- Fr3Lu(PO4)2 (space group P-3m1, no. 164): r2SCAN with HSE06 band edges (remark: only lower bounds) p-type pinning level above the valence band edge 0.86 eV, n-type doping limit (E_CBM − EF) 1.83 eV